formula  case  functional  remark  result
near-interface O interstitial in HfSiO₄/Si(001)  0.5 Å into the Si from interface 2, the lower (001) face of Si against HfSiO4, bonded to 3 Si at charge +2, bonded to 2 Si at charge -2, Fermi level at the VBM of Si, against O2 molecules  HSE06  one site in one model; not checked against measurements  formation energy (charge 0) -3.86 eV
gaseous V(NMe2)2  name: bis(dimethylamido)vanadium  CCSD(T)//ωB97X-D3(BJ)  not checked against measurements  adiabatic ionization energy 5.92 eV; vertical electron affinity 0.12 eV
a-InZnO (In:Zn = 1:3)  O atom (bonded to 1 In and 3 Zn; 3.70 Å from the defect) at an O vacancy holding two H (charge 0; as two H on metals; the missing O was bonded to 4 Zn; nearest metals Zn at 1.7 Å, Zn at 2.0 Å, Zn at 2.5 Å, Zn at 3.1 Å and Zn at 3.4 Å)  r2SCAN  not checked against measurements; a learned potential made the glass; includes a lasting rearrangement of the glass; with the core hole its sign may differ  initial-state O 1s binding-energy shift (relative to its element's mean in the defect-free film) -0.20 eV; initial-state O 1s binding-energy shift (relative to the same atom without the defect) -0.18 eV
originally bare rutile-type GeO₂(110) slab with 0.9 O nm⁻² removed and 2 F added in place of each  reaction O(surface) + F2(g) → 2 F(surface) + 1/2 O2(g), 1.07 nm² slab cell  HSE06//r²SCAN+rVV10  not checked against measurements; sensitive to the slab's thickness  mean reaction energy (from zero up to this coverage) -4.58 eV